Relaxed structures from a DFT study of the reaction Si-H + HBr → Si-Br + H2 of one molecule with one Si-H bond in hydrogenated amorphous silicon carbonitride (SiCN:H) with 21% H (modelled as Si46N32C26H28)

They can include metastable forms, forms that only their symmetry keeps from distorting, and reference structures, such as a clean host or a free molecule. Many lattices were held, and may come from another functional. Learned potentials proposed many of the starting structures, and made any amorphous part.

A cell of the film with the gas or its products, at a minimum along the reaction's path (1 Br, 26 C, 29 H, 32 N and 46 Si atoms), relaxed in r2SCAN+rVV10:
134
Lattice="11.1336 0.1343 0.0898 0.134 11.1444 -0.0813 0.0886 -0.0813 11.3627" pbc="T T T"
C 9.494 6.233 0.136
H 4.316 6.588 0.206
H 1.144 1.552 0.28
H 10.199 5.431 0.369
Si 7.734 5.884 0.409
H 8.543 1.426 0.504
C 10.935 10.083 0.478
C 4.792 10.601 0.472
Si 1.541 10.291 0.602
N 6.967 7.406 0.834
C 1.628 0.915 1.032
Si 3.492 1.014 0.995
Si 6.228 3.469 1.015
C 9.682 7.511 1
C 8.22 10.203 1.031
Si 6.65 11.138 1.115
Si 4.087 8.827 1.252
N 7.576 4.508 1.48
N 6.407 1.804 1.556
Si 8.006 8.498 1.627
Si 9.826 10.555 1.828
H 4.94 5.322 1.853
H 1.044 6.23 1.95
C 2.444 9.398 1.995
H 3.945 3.916 2.148
C 4.981 4.273 2.195
N 10.244 0.932 2.574
Si 0.905 1.222 2.736
Si 10.107 7.216 2.676
N 4.802 8.206 2.746
N 6.299 10.837 2.718
C 3.755 1.255 2.809
N 0.492 6.309 2.806
Si 5.54 1.227 2.992
Si 8.401 4.589 3.074
N 10.449 9.07 3.121
N 1.645 2.972 3.219
N 9.864 3.721 3.183
Si 3.228 10.683 3.319
N 8.816 6.251 3.387
Si 1.113 9.25 3.386
Si 5.856 9.43 3.46
C 7.533 8.64 3.62
Si 9.664 2.04 3.703
C 1.461 10.972 3.879
Si 5.518 4.53 4.033
Si 3.081 2.471 4.119
Si 0.295 3.733 4.08
N 3.011 6.127 4.086
H 10.063 9.289 4.051
H 8.136 9.443 4.057
Si 4.319 7.264 4.176
Si 1.36 6.531 4.258
Si 7.589 6.984 4.418
C 5.833 6.309 4.486
C 4.512 10.175 4.524
N 5.742 1.531 4.633
C 7.237 3.948 4.553
N 11.021 2.321 4.767
N 1.268 8.19 4.757
N 8.652 1.427 5.008
C 4.203 3.768 5.204
Si 7.136 2.198 5.297
C 0.92 5.119 5.439
Si 4.509 0.628 5.496
N 2.894 1.393 5.507
Si 2.903 5.034 5.478
H 5.782 6.151 5.579
Si 1.46 0.351 5.702
H 10.033 4.374 6.013
N 8.193 6.462 6.001
C 3.891 7.929 6.031
Si 9.988 2.003 6.073
H 6.408 8.887 6.109
Si 4.988 9.376 6.11
Si 7.777 4.756 6.235
Si 2.126 8.513 6.274
C 9.36 3.726 6.588
N 2.232 10.196 6.646
N 11.163 0.9 6.722
H 4.193 7.116 6.697
H 3.147 5.585 6.834
H 7.838 7.008 6.789
N 6.481 2.161 6.941
H 10.124 9.384 6.917
Si 5.281 3.45 7.015
C 5.015 11.012 7.026
Si 0.504 5.841 7.356
N 6.442 4.699 7.464
H 8.825 11.193 7.47
C 1.046 7.68 7.611
Si 6.308 0.726 7.933
Si 3.334 10.859 7.87
H 2.432 2.053 8.059
H 1.56 5.028 8.098
Si 10.789 9.096 8.221
Si 0.349 0.852 8.308
Si 9.766 3.867 8.338
C 8.032 0.239 8.413
N 4.383 3.135 8.462
N 10.259 5.538 8.518
H 1.697 7.562 8.5
C 2.152 1.14 8.589
H 3.607 3.778 8.627
N 10.436 2.316 8.803
N 3.925 9.793 9.087
N 11.105 10.656 9.054
N 8.324 3.52 9.203
Si 6.908 4.489 9.254
Si 8.806 1.855 9.39
H 1.609 4.973 9.512
C 9.601 8.346 9.469
N 5.643 0.861 9.57
H 2.357 1.319 9.648
Si 9.242 6.533 9.628
Si 8.325 9.842 9.629
H 3.219 9.393 9.701
C 7.334 6.125 9.919
N 6.665 9.243 9.92
Si 4.974 2.405 9.962
Si 5.274 10.383 10.041
H 3.762 7.611 10.364
Si 10.097 10.883 10.538
N 6.056 3.594 10.593
Si 6.339 7.63 10.62
H 0.808 7.549 10.679
H 2.274 9.775 10.726
Br 1.822 4.805 10.968
C 9.363 1.443 11.072
Si 10.663 8.364 11.128
N 3.846 2.164 11.201
C 4.507 7.525 11.162
H 10.079 2.224 11.342
H 3.211 2.949 11.345

A cell of the film with the gas or its products, at a minimum along the reaction's path (1 Br, 26 C, 29 H, 32 N and 46 Si atoms), relaxed in r2SCAN+rVV10:
134
Lattice="11.1336 0.1343 0.0898 0.134 11.1444 -0.0813 0.0886 -0.0813 11.3627" pbc="T T T"
C 9.497 6.238 0.159
H 4.331 6.592 0.211
H 1.15 1.551 0.273
H 10.184 5.431 0.427
Si 7.735 5.889 0.418
H 8.555 1.423 0.506
C 10.943 10.087 0.483
C 4.802 10.607 0.467
Si 1.551 10.291 0.597
N 6.968 7.412 0.834
C 1.637 0.916 1.023
Si 3.501 1.02 0.991
Si 6.237 3.473 1.014
C 9.676 7.526 1.007
C 8.229 10.211 1.03
Si 6.657 11.143 1.111
Si 4.098 8.833 1.248
N 6.411 1.808 1.55
N 7.585 4.51 1.484
Si 8.009 8.506 1.626
Si 9.834 10.564 1.832
H 4.949 5.326 1.854
H 1.014 6.154 1.917
C 2.455 9.404 1.99
H 3.955 3.917 2.148
C 4.991 4.276 2.193
N 10.253 0.941 2.58
Si 0.918 1.224 2.725
Si 10.115 7.233 2.679
N 4.815 8.214 2.739
N 6.309 10.843 2.715
C 3.764 1.259 2.805
N 0.506 6.347 2.78
Si 5.549 1.232 2.991
Si 8.416 4.594 3.08
N 10.454 9.081 3.126
N 1.649 2.963 3.216
N 9.878 3.726 3.187
Si 3.238 10.687 3.315
N 8.829 6.257 3.392
Si 1.125 9.251 3.381
Si 5.866 9.437 3.457
C 7.541 8.645 3.619
Si 9.681 2.048 3.716
C 1.47 10.976 3.873
Si 5.53 4.533 4.031
Si 3.088 2.47 4.116
Si 0.311 3.736 4.085
N 3.028 6.131 4.058
H 10.075 9.304 4.058
H 8.145 9.449 4.055
Si 1.377 6.534 4.228
Si 4.332 7.268 4.165
Si 7.6 6.989 4.421
C 5.845 6.312 4.481
C 4.522 10.181 4.519
N 5.754 1.534 4.631
C 7.249 3.954 4.558
N 1.283 8.189 4.747
N 11.032 2.334 4.786
N 8.665 1.44 5.023
C 4.212 3.77 5.195
Si 7.144 2.204 5.3
C 0.935 5.123 5.403
Si 4.518 0.631 5.494
N 2.902 1.395 5.505
Si 2.913 5.04 5.451
H 5.789 6.156 5.574
Si 1.467 0.352 5.698
H 10.05 4.393 6.025
N 8.195 6.472 6.011
C 3.905 7.932 6.021
Si 10 2.016 6.089
H 6.42 8.894 6.104
Si 4.998 9.38 6.103
Si 7.785 4.765 6.242
Si 2.137 8.508 6.266
C 9.375 3.751 6.604
N 2.24 10.193 6.639
N 11.17 0.893 6.722
H 4.208 7.12 6.688
H 3.161 5.609 6.795
H 7.818 7.016 6.791
N 6.484 2.167 6.942
H 10.14 9.365 6.918
Si 5.283 3.457 7.016
C 5.022 11.013 7.023
Si 0.579 5.806 7.351
N 6.45 4.701 7.47
H 8.829 11.193 7.466
C 1.071 7.665 7.608
Si 6.311 0.73 7.931
Si 3.341 10.854 7.865
H 1.612 4.965 8.006
H 2.434 2.05 8.067
Si 10.808 9.076 8.22
Si 0.359 0.835 8.307
C 8.035 0.237 8.41
Si 9.789 3.856 8.355
N 4.379 3.147 8.46
H 1.73 7.55 8.492
C 2.159 1.13 8.589
H 3.592 3.779 8.62
N 10.354 5.502 8.606
N 10.441 2.297 8.8
N 3.935 9.791 9.083
N 11.117 10.64 9.054
N 8.337 3.516 9.208
Si 6.92 4.487 9.255
Si 8.809 1.845 9.388
C 9.614 8.335 9.469
N 5.645 0.868 9.568
H 2.362 1.3 9.65
Si 9.259 6.525 9.647
Si 8.334 9.836 9.621
H 3.231 9.387 9.696
C 7.35 6.122 9.923
N 6.674 9.244 9.916
Si 4.971 2.414 9.955
H 0.662 5.028 9.976
Si 5.282 10.387 10.037
H 3.767 7.603 10.362
Si 10.104 10.875 10.536
N 6.061 3.596 10.591
Si 6.347 7.632 10.617
H 0.812 7.554 10.693
H 2.278 9.772 10.719
Br 1.77 4.853 10.918
C 9.37 1.437 11.069
Si 10.667 8.368 11.136
N 3.836 2.173 11.191
C 4.515 7.525 11.157
H 10.088 2.217 11.335
H 3.145 2.913 11.301

A cell of the film with the gas or its products, at a minimum along the reaction's path (1 Br, 26 C, 29 H, 32 N and 46 Si atoms), relaxed in r2SCAN+rVV10:
134
Lattice="11.1336 0.1343 0.0898 0.134 11.1444 -0.0813 0.0886 -0.0813 11.3627" pbc="T T T"
H 3.087 3.095 0.007
C 9.508 6.257 0.158
H 1.115 1.603 0.346
H 4.316 6.615 0.275
H 10.228 5.458 0.368
Si 7.745 5.904 0.443
H 8.531 1.464 0.538
C 10.934 10.117 0.507
C 4.774 10.64 0.502
Si 1.537 10.343 0.639
N 6.976 7.424 0.874
Si 3.476 1.072 1.029
Si 6.227 3.496 1.043
C 9.697 7.53 1.033
C 1.612 0.968 1.091
C 8.216 10.228 1.07
Si 6.641 11.164 1.141
Si 4.076 8.863 1.288
N 7.582 4.526 1.507
N 6.4 1.829 1.583
Si 8.008 8.522 1.666
H 4.956 5.357 1.887
Si 9.822 10.585 1.86
H 1.035 6.174 2.049
C 2.436 9.437 2.026
H 3.946 3.959 2.177
C 4.986 4.306 2.225
N 10.236 0.96 2.61
Si 10.104 7.235 2.714
N 6.285 10.859 2.742
Si 0.894 1.264 2.802
C 3.753 1.293 2.843
N 4.791 8.232 2.78
N 0.473 6.304 2.89
Si 5.538 1.253 3.023
Si 8.395 4.616 3.105
N 9.863 3.756 3.222
N 10.448 9.091 3.152
N 1.658 3.027 3.273
N 8.799 6.279 3.41
Si 1.11 9.286 3.415
Si 3.227 10.719 3.353
Si 5.849 9.454 3.492
Si 9.658 2.073 3.731
C 7.527 8.668 3.655
C 1.461 11.003 3.92
Si 0.295 3.776 4.126
Si 5.515 4.556 4.066
N 2.996 6.154 4.132
H 10.062 9.31 4.083
H 8.129 9.472 4.095
Si 3.093 2.509 4.155
Si 4.306 7.291 4.213
Si 1.351 6.571 4.333
Si 7.578 7.011 4.449
C 5.822 6.336 4.522
C 7.235 3.971 4.581
C 4.513 10.201 4.558
N 5.75 1.55 4.664
N 11.03 2.344 4.781
N 1.265 8.237 4.79
N 8.661 1.45 5.041
C 4.204 3.791 5.233
Si 7.144 2.217 5.327
Si 4.519 0.649 5.532
N 2.908 1.409 5.534
Si 2.914 5.069 5.535
C 0.933 5.188 5.551
H 5.774 6.178 5.615
Si 1.476 0.373 5.742
N 8.194 6.486 6.021
Si 10.003 2.029 6.098
H 10.047 4.409 6.051
C 3.878 7.96 6.069
H 6.399 8.907 6.146
Si 4.981 9.402 6.147
Si 7.783 4.781 6.259
Si 2.116 8.557 6.305
C 9.368 3.748 6.604
H 4.178 7.151 6.74
N 2.244 10.229 6.683
N 11.188 0.945 6.76
H 2.038 2.871 6.807
H 7.855 7.032 6.817
H 3.208 5.614 6.872
H 10.04 9.432 6.947
N 6.5 2.178 6.968
Si 5.298 3.463 7.041
C 5.012 11.039 7.067
H 1.604 3.357 7.174
N 6.449 4.721 7.49
Si 0.478 5.945 7.462
H 8.676 0.079 7.593
C 1.006 7.777 7.638
Si 3.339 10.859 7.924
Si 6.303 0.753 7.974
Si 10.735 9.158 8.24
Si 0.349 0.889 8.353
Si 9.752 3.902 8.354
C 8.023 0.268 8.46
H 2.516 2.052 8.525
N 4.405 3.124 8.472
N 10.176 5.601 8.49
H 1.644 7.711 8.536
H 3.628 3.778 8.617
C 2.143 1.061 8.762
N 10.431 2.355 8.833
N 3.948 9.763 9.108
N 11.063 10.698 9.076
N 8.32 3.552 9.231
Br 1.893 5.082 9.173
Si 6.901 4.516 9.282
Si 8.805 1.889 9.423
C 9.591 8.383 9.511
N 5.628 0.878 9.615
Si 9.218 6.576 9.658
H 3.245 9.355 9.72
Si 8.314 9.874 9.681
H 2.234 0.962 9.847
Si 4.963 2.431 9.988
C 7.325 6.15 9.958
N 6.661 9.265 9.974
Si 5.269 10.396 10.078
H 3.758 7.609 10.409
N 6.051 3.617 10.622
Si 10.083 10.918 10.576
H 0.817 7.567 10.72
Si 6.333 7.649 10.668
H 2.289 9.866 10.757
C 9.355 1.479 11.108
N 3.812 2.23 11.225
C 4.5 7.545 11.212
Si 10.672 8.393 11.161
H 10.071 2.258 11.381

A cell of the film after the reaction, with the volatile product taken out (1 Br, 26 C, 27 H, 32 N and 46 Si atoms), relaxed in r2SCAN+rVV10:
132
Lattice="11.1336 0.1343 0.0898 0.134 11.1444 -0.0813 0.0886 -0.0813 11.3627" pbc="T T T"
H 3.124 3.109 0.035
C 9.509 6.252 0.159
H 1.115 1.591 0.344
H 4.304 6.617 0.264
H 10.225 5.449 0.37
Si 7.745 5.903 0.445
H 8.539 1.449 0.545
C 10.936 10.108 0.512
C 4.777 10.639 0.511
Si 1.537 10.338 0.65
N 6.976 7.421 0.878
Si 3.475 1.068 1.034
C 9.7 7.521 1.04
C 1.611 0.963 1.096
Si 6.231 3.496 1.052
C 8.214 10.22 1.067
Si 6.642 11.163 1.149
Si 4.078 8.862 1.297
N 7.583 4.526 1.513
N 6.402 1.829 1.59
Si 8.008 8.517 1.672
H 4.956 5.356 1.895
Si 9.821 10.577 1.859
C 2.437 9.432 2.036
H 1.037 6.152 2.07
H 3.948 3.958 2.189
C 4.987 4.305 2.235
N 10.233 0.952 2.604
Si 10.107 7.229 2.722
Si 0.89 1.26 2.811
C 3.751 1.295 2.848
N 4.793 8.234 2.789
N 6.293 10.863 2.752
N 0.473 6.293 2.908
Si 5.537 1.254 3.028
Si 8.396 4.616 3.11
N 9.864 3.755 3.221
N 10.452 9.082 3.159
N 1.661 3.029 3.275
N 8.8 6.278 3.417
Si 1.112 9.277 3.429
Si 3.225 10.719 3.359
Si 5.851 9.459 3.501
Si 9.651 2.069 3.719
C 7.529 8.668 3.661
C 1.46 10.998 3.928
Si 0.297 3.767 4.126
Si 5.52 4.557 4.075
N 3.003 6.149 4.144
H 10.061 9.303 4.088
H 8.132 9.472 4.099
Si 3.09 2.511 4.167
Si 4.31 7.292 4.223
Si 1.357 6.555 4.349
C 5.826 6.337 4.531
Si 7.581 7.012 4.456
C 7.239 3.972 4.584
C 4.51 10.209 4.563
N 5.746 1.555 4.668
N 11.027 2.33 4.767
N 1.265 8.223 4.805
N 8.657 1.446 5.029
C 4.215 3.788 5.247
Si 7.145 2.216 5.326
Si 4.512 0.66 5.537
N 2.897 1.425 5.546
Si 2.93 5.064 5.548
C 0.946 5.15 5.568
H 5.779 6.178 5.624
Si 1.471 0.381 5.746
N 8.202 6.484 6.026
Si 9.997 2.022 6.085
H 10.053 4.4 6.055
C 3.886 7.968 6.077
H 6.403 8.919 6.148
Si 4.985 9.413 6.151
Si 7.789 4.779 6.262
Si 2.122 8.554 6.319
C 9.371 3.738 6.603
H 4.19 7.161 6.749
N 2.237 10.232 6.69
N 11.174 0.944 6.756
H 7.868 7.029 6.825
H 3.222 5.638 6.872
N 6.518 2.176 6.969
Si 5.313 3.459 7.045
H 10.078 9.43 6.957
C 5.014 11.048 7.07
N 6.457 4.722 7.493
Si 0.474 5.913 7.453
H 8.687 0.071 7.603
C 1.023 7.748 7.653
Si 3.335 10.892 7.917
Si 6.311 0.753 7.978
H 2.426 2.08 8.103
Si 0.347 0.895 8.347
Si 10.76 9.148 8.255
Si 9.748 3.893 8.356
C 8.029 0.259 8.466
N 4.432 3.106 8.476
N 10.163 5.597 8.486
H 1.664 7.661 8.549
C 2.15 1.166 8.633
H 3.606 3.699 8.595
N 10.424 2.349 8.84
Br 1.849 4.917 9.078
N 3.925 9.815 9.126
N 11.094 10.698 9.086
N 8.316 3.546 9.236
Si 6.902 4.516 9.287
Si 8.802 1.883 9.43
C 9.598 8.381 9.517
N 5.649 0.877 9.627
H 2.349 1.354 9.692
Si 9.218 6.573 9.658
H 3.22 9.407 9.734
Si 8.32 9.872 9.691
Si 4.977 2.426 9.996
C 7.324 6.151 9.962
N 6.659 9.264 9.976
Si 5.271 10.405 10.086
H 3.76 7.634 10.409
N 6.053 3.619 10.633
Si 10.1 10.916 10.575
H 0.818 7.55 10.727
Si 6.332 7.65 10.672
H 2.285 9.857 10.77
C 9.359 1.473 11.114
N 3.814 2.223 11.224
C 4.499 7.551 11.213
Si 10.675 8.383 11.167
H 10.069 2.258 11.388

A cell of the film after the reaction, with the volatile product taken out (1 Br, 26 C, 27 H, 32 N and 46 Si atoms), relaxed in r2SCAN+rVV10:
132
Lattice="10.6766 -0.1583 -0.1676 -0.1569 11.6929 0.0446 -0.16 0.0459 11.3852" pbc="T T T"
N 9.607 9.76 -0.116
Si 6.617 5.181 0.21
H 1.911 7.647 0.248
Si 3.792 9.565 0.226
C 6.755 11.179 0.228
H 2.274 1.444 0.275
C 3.733 11.359 0.361
H 7.511 0.366 0.491
Si 4.761 3 0.549
H 1.252 4.708 0.468
N 5.682 6.676 0.494
H 1.488 11.054 0.815
C 9.519 7.321 1.297
C 6.208 3.866 1.396
H 7.034 3.144 1.466
H -0.113 7.143 1.451
Si 9.402 9.134 1.471
N 4.951 9.081 1.572
H 9.905 0.601 1.708
N 3.949 2.125 1.813
Si 6.213 10.311 1.84
H 8.976 6.676 1.986
Si 5.035 7.386 1.99
H 2.664 8.073 2.018
Si 4.016 0.4 2.058
Si 1.095 11.145 2.216
H 2.646 6.356 2.329
H 0.567 1.831 2.397
H 5.946 4.171 2.408
C 7.807 9.521 2.42
C 0.116 0.84 2.514
N 0.143 9.72 2.485
C 3.183 7.281 2.568
H 6.33 0.835 2.656
H 4.035 2.634 2.698
H 6.973 6.062 2.74
C 5.708 -0.007 3.01
H 3.861 4.798 3.033
H 8.123 10.337 3.106
N 2.58 11.486 3.166
C 6.32 6.736 3.31
Si 7.434 8.26 3.746
H 1.406 4.356 3.86
Si 10.451 8.955 3.876
N 3.92 4.9 4.042
Si 10.367 0.389 4.103
H 8.686 1.919 4.094
N 9.105 7.872 4.285
H 1.002 8.365 4.262
N 8.796 0.96 4.422
Si 2.976 7.68 4.41
H 1.559 1.924 4.67
Br 6.292 2.714 4.659
Si 5.253 5.853 4.702
N 10.073 10.39 4.703
Si 2.352 4.95 4.844
Si 3.006 11.171 4.846
N 6.509 9.144 4.929
Si 5.914 0.472 4.995
C 3.329 9.385 5.123
N 0.778 1.577 5.223
N 1.842 6.598 5.241
N 4.428 7.215 5.202
H 7.575 6.558 5.634
Si 4.966 8.733 5.627
N 4.334 0.466 5.741
Si 8.824 7.286 5.898
Si 8.746 0.859 6.146
N 1.819 11.142 6.057
H 2.103 3.003 6.218
H 8.752 3.228 6.199
C 2.523 3.99 6.394
Si 10.045 9.858 6.377
C 7.154 -0.068 6.452
C 5.576 5.274 6.474
Si 7.062 9.714 6.495
H 6.529 4.753 6.643
Si 0.912 7.085 6.625
N 0.699 8.815 6.643
Si 2.223 9.609 6.617
Si 1.11 0.713 6.69
N 9.996 6.282 6.676
N 9.026 2.443 6.785
C 10.133 -0.116 6.988
C 8.607 8.849 6.965
Si 4.319 3.985 7.085
H 7.736 6.027 7.332
C 5.603 8.853 7.376
Si 4.185 1.002 7.542
N 4.998 2.502 7.724
Si 5.615 6.878 7.754
Si 2.088 4.732 8.093
C 2.249 1.009 8.213
C 7.383 6.533 8.226
Si 7.016 0.345 8.323
C 1.494 6.477 8.294
Si 10.282 5.998 8.438
C 2.843 9.533 8.362
Si 9.005 2.719 8.488
N 3.679 4.577 8.515
Si 8.293 8.058 8.646
Si 4.657 9.814 8.65
Si 9.903 -0.086 8.784
N 9.166 4.453 8.791
C 5.083 11.617 8.809
N 7.42 1.984 8.912
Si 1.989 11.021 9.121
N 10.187 1.586 9.162
Si 2.661 7.762 9.24
N 8.133 11.072 9.159
Si 5.898 2.712 9.304
N 1.299 3.847 9.33
C 4.468 6.933 9.294
Si 1.204 2.132 9.443
Si 7.693 5.166 9.389
N 0.373 10.676 9.538
C 9.853 7.489 9.556
C 6.101 4.423 9.872
Si 4.426 5.16 9.854
C 7.345 8.405 10.27
N 4.758 9.345 10.336
Si 5.595 7.854 10.496
Si 0.116 9.192 10.456
Si 7.815 10.17 10.619
Si 5.178 0.232 10.681
N 5.148 1.971 10.686
C 1.967 8.528 10.948
Si 1.945 3.892 10.996
N 8.006 5.651 11.017
Si 8.666 7.207 11.005
N 1.697 2.199 11.078
N 3.612 4.344 11.214

A cell of the film with the gas or its products, at a minimum along the reaction's path (1 Br, 26 C, 29 H, 32 N and 46 Si atoms), relaxed in r2SCAN+rVV10:
134
Lattice="11.2786 -0.0256 -0.1867 -0.0251 11.1966 0.0234 -0.1869 0.023 10.8884" pbc="T T T"
N 6.553 1.068 0.229
Si 4.688 0.86 0.337
Si 1.877 2.623 0.254
Si 3.628 5.751 0.282
Si 7.038 5.479 0.497
H 2.432 8.024 0.527
Si 0.429 4.668 0.567
C 0.826 1.089 0.672
C 3.462 7.69 0.713
Br 11.209 8.147 0.741
Si 9.053 3.012 0.932
H 1.483 0.267 1.015
N 7.638 3.947 1.02
C 2.273 4.425 1.026
N 7.669 9.968 1.031
H 5.17 4.161 1.07
C 5.231 5.268 1.138
Si 6.949 8.354 1.055
H 10.845 9.533 1.162
N 10.422 4.03 1.413
N 7.763 6.85 1.436
H 10.319 10.515 1.481
Si 10.678 0.767 1.655
H 4.507 0.959 1.793
H 7.108 3.68 1.848
Si 7.469 0.25 1.877
C 8.903 1.45 1.992
N 5.753 8.549 2.27
H 2.545 1.299 2.398
Si 4.048 8.239 2.418
Si 2.609 3.954 2.801
Si 5.165 5.498 3.009
C 2.699 2.099 3.113
Si 10.479 4.538 3.069
Si 8.107 6.435 3.119
H 9.41 9.015 3.313
C 11.2 1.073 3.353
N 9.837 6.118 3.411
N 3.366 9.602 3.395
N 6.923 5.151 3.501
N 4.156 6.911 3.484
H 3.632 1.914 3.641
Si 9.53 1.829 3.744
N 4.053 4.372 3.701
C 6.707 10.831 3.687
C 0.979 4.199 3.762
Si 6.539 8.882 3.789
N 9.308 3.543 3.923
Si 1.155 2.315 4.093
C 10.013 9.029 4.232
Si 4.725 10.453 4.312
H 7.067 2.762 4.506
C 7.595 7.547 4.5
Si 10.725 10.769 4.541
Si 7.756 4.055 4.617
Si 10.572 7.231 4.577
Si 2.514 9.649 5.03
H 5.498 2.977 5.14
Si 4.291 7.439 5.13
C 5.361 8.941 5.141
C 9.369 0.733 5.228
N 0.881 6.876 5.186
Si 1.166 5.175 5.306
Si 7.655 0.052 5.377
H 5.875 1.244 5.383
Si 4.176 4.663 5.431
H 10.525 3.793 5.458
C 3.603 11.186 5.55
Si 8.782 8.442 5.605
N 5.149 6.045 5.714
C 0.93 10.441 5.69
N 1.324 2.153 5.792
H 4.072 2.46 5.92
Si 6.8 6.421 5.988
Si 2.019 0.654 6.12
N 6.562 1.122 6.125
C 4.918 3.159 6.051
C 11.089 4.444 6.142
N 2.687 5.039 6.138
C 2.935 8.179 6.135
N 9.76 7.084 6.196
C 7.84 4.909 6.356
C 7.879 9.779 6.539
Si 6.204 9.049 6.727
Si 9.664 5.399 6.833
Si 1.411 7.464 6.814
Si 9.745 1.03 7.047
H 3.535 8.603 6.952
Si 0.685 3.054 7.109
Si 5.876 2.206 7.297
Si 3.96 11.026 7.349
N 6.647 7.495 7.355
H 8.42 1.293 7.578
Si 0.596 10.269 7.572
N 5.063 9.798 7.72
N 10.732 2.2 7.783
N 0.638 8.608 7.843
N 10.233 10.734 7.824
Si 2.609 5.006 7.913
C 2.151 0.197 7.951
N 1.376 6.188 7.995
C 4.616 1.307 8.201
C 2.122 3.289 8.221
Si 8.652 10.041 8.225
Si 7.717 4.412 8.285
N 9.446 4.588 8.449
H -0.141 8.234 8.383
N 6.962 2.818 8.514
H 5.345 9.88 8.683
Si 2.942 1.73 8.77
H 1.138 6.56 8.911
H 5.113 0.809 9.032
H 4.339 6.391 8.95
Si 7.197 7.504 8.999
N 8.694 8.458 8.961
Si 10.184 3.152 9.123
H 1.589 3.585 9.133
H 3.458 8.606 9.141
H 4.529 4.659 9.338
C 3.802 5.485 9.274
H 5.975 5.713 9.251
N 7.602 11.102 9.253
C 7.045 5.703 9.502
Si 7.505 1.609 9.717
H 9.228 8.423 9.835
N 9.007 2.4 10.194
C 6.129 8.435 10.204
N 0.307 3.471 10.264
Si 4.279 8.757 10.36
H 0.358 0.837 10.526
N 3.156 1.845 10.521
Si 6.518 10.378 10.481
N 4.685 10.461 10.678
H -0.099 6.002 10.886

A cell of the film with the gas or its products, at a minimum along the reaction's path (1 Br, 26 C, 29 H, 32 N and 46 Si atoms), relaxed in r2SCAN+rVV10:
134
Lattice="11.2786 -0.0256 -0.1867 -0.0251 11.1966 0.0234 -0.1869 0.023 10.8884" pbc="T T T"
N 6.572 1.047 0.254
Si 1.921 2.706 0.255
Si 3.64 5.745 0.31
H 0.111 6.135 0.281
Si 4.706 0.866 0.362
Si 7.065 5.414 0.529
Si 0.432 4.723 0.625
H 2.393 7.995 0.581
C 0.927 1.159 0.685
C 3.437 7.679 0.747
Si 9.105 2.94 0.945
H 1.662 0.393 0.975
N 7.661 9.918 1.017
N 7.672 3.871 1.058
H 5.16 4.133 1.093
C 2.291 4.448 1.057
Si 6.94 8.31 1.061
C 5.249 5.239 1.159
N 10.437 4.003 1.432
N 7.779 6.812 1.449
Br 11.17 9.514 1.411
Si 10.844 0.609 1.671
H 4.522 0.962 1.816
Si 7.508 0.186 1.882
H 7.129 3.607 1.879
C 9.023 1.294 1.957
N 5.759 8.508 2.289
H 2.585 1.281 2.429
Si 4.05 8.218 2.447
Si 2.623 3.937 2.826
Si 5.175 5.472 3.03
C 2.733 2.085 3.14
Si 10.482 4.492 3.091
Si 8.117 6.402 3.14
N 9.846 6.079 3.437
H 9.402 8.993 3.405
N 3.381 9.58 3.421
N 6.932 5.119 3.514
N 4.158 6.883 3.506
C -0.024 1.037 3.567
Si 9.576 1.755 3.727
H 3.667 1.912 3.668
N 4.064 4.353 3.728
C 6.734 10.789 3.7
C 0.987 4.163 3.784
Si 6.548 8.842 3.809
N 9.3 3.472 3.902
Si 1.187 2.278 4.12
C 9.998 8.99 4.326
Si 4.738 10.423 4.338
H 7.043 2.723 4.484
C 7.601 7.507 4.526
Si 7.754 4.001 4.615
Si 10.563 7.196 4.621
Si 10.742 10.719 4.586
Si 2.525 9.621 5.054
C 9.39 0.703 5.241
H 5.489 2.944 5.154
N 0.876 6.843 5.214
Si 4.293 7.408 5.152
C 5.369 8.907 5.161
Si 1.167 5.142 5.327
Si 7.673 0.02 5.392
H 5.901 1.228 5.38
H 10.531 3.739 5.471
Si 4.18 4.634 5.456
C 3.615 11.153 5.577
N 5.151 6.016 5.74
Si 8.774 8.4 5.657
C 0.949 10.406 5.726
N 1.34 2.12 5.82
H 4.068 2.431 5.943
Si 6.806 6.38 6.001
N 6.578 1.096 6.13
C 4.917 3.125 6.07
Si 2.032 0.622 6.153
C 11.085 4.401 6.152
N 2.69 5.011 6.16
N 9.754 7.037 6.239
C 2.937 8.146 6.157
C 7.838 4.86 6.356
C 7.871 9.749 6.564
Si 6.204 9.012 6.748
Si 9.659 5.356 6.844
Si 1.409 7.435 6.837
H 3.538 8.569 6.974
Si 9.759 1.017 7.062
Si 0.697 3.025 7.131
Si 5.883 2.169 7.307
N 6.669 7.457 7.373
Si 3.966 10.988 7.377
H 8.432 1.286 7.588
Si 0.599 10.238 7.599
N 5.053 9.744 7.742
N 10.751 2.179 7.824
N 10.226 10.707 7.815
Si 2.614 4.984 7.936
N 0.632 8.576 7.872
C 2.159 0.169 7.986
N 1.37 6.154 8.013
C 4.628 1.269 8.216
C 2.136 3.263 8.239
H 11.108 8.176 8.192
Si 8.633 10.027 8.239
Si 7.711 4.383 8.295
N 6.96 2.795 8.527
N 9.438 4.577 8.457
H 5.345 9.813 8.703
Si 2.963 1.711 8.793
H 1.121 6.521 8.927
H 5.126 0.779 9.05
H 4.341 6.378 8.969
Si 7.189 7.473 9.027
N 8.683 8.454 9.013
Si 10.196 3.167 9.14
H 1.595 3.562 9.146
H 3.414 8.616 9.178
N 7.543 11.089 9.232
C 3.803 5.475 9.298
H 5.977 5.675 9.3
H 4.529 4.649 9.363
C 7.051 5.666 9.53
Si 7.504 1.591 9.727
H 9.167 8.467 9.915
H 9.937 0.037 10.134
N 9.021 2.388 10.189
C 6.097 8.403 10.217
N 0.315 3.576 10.268
Si 4.248 8.755 10.388
H 0.472 0.898 10.539
N 3.201 1.887 10.534
Si 6.498 10.356 10.487
H 9.597 10.747 10.623
N 4.674 10.457 10.706
